DFT results

[GW (G0W0@r2SCAN)] hexagonal gallium monosulfide: calculated bandgap energy = 2.8 eV; vs experiment: band gap = 2.5 eV
[r2SCAN meta-GGA] Zn2Ag3Ca2 (space group C2/m): absolute value of the nuclear quadrupole coupling constant of zinc = 16.0 MHz, highest-frequency Zn NQR line = 4.78 MHz
[r2SCAN meta-GGA] SnPt2Y (space group Cmcm): interband part of Im ε(ω) at a photon energy of 0.5 eV = 35, interband part of Im ε(ω) at a photon energy of 0.75 eV = 35, interband part of Im ε(ω) at a photon energy of 1 eV = 31, interband part of Im ε(ω) at a photon energy of 1.25 eV = 31, interband part of Im ε(ω) at a photon energy of 1.5 eV = 23, interband part of Im ε(ω) at a photon energy of 2 eV = 15
[r2SCAN meta-GGA] SnInRh (space group I4/mmm): heat of formation = -0.4 eV/atom
[r2SCAN meta-GGA] Rh5Fe2W (space group I4/mmm): relative change in magnetic moment per unit volumetric strain, (dM/M)/(dV/V) = 0.59, bulk modulus of elasticity = 254 GPa
[r2SCAN meta-GGA] AlY4Si3 (space group Pmm2): main component Vzz of the EFG tensor at Al = 1.30 ×10²¹ V/m², quadrupole asymmetry parameter for aluminum = 0.80, absolute value of the nuclear quadrupole coupling constant of aluminum = 4.60 MHz, highest-frequency Al NQR line = 1.26 MHz
[r2SCAN meta-GGA] ZnCuNi (space group I4mm): interband part of Im ε(ω) at a photon energy of 0.5 eV = 43, interband part of Im ε(ω) at a photon energy of 0.75 eV = 34, interband part of Im ε(ω) at a photon energy of 1 eV = 34, interband part of Im ε(ω) at a photon energy of 1.25 eV = 26, interband part of Im ε(ω) at a photon energy of 1.5 eV = 19, interband part of Im ε(ω) at a photon energy of 2 eV = 15
[r2SCAN meta-GGA] Y2Fe4RhB4 (space group Fmmm): yttrium 4d density of states at the Fermi energy per eV per yttrium atom = 0.34, iron 3d density of states at the Fermi energy per eV per iron atom = 0.62, rhodium 4d density of states at the Fermi energy per eV per rhodium atom = 0.43, boron 2p density of states at the Fermi energy per eV per boron atom = 0.11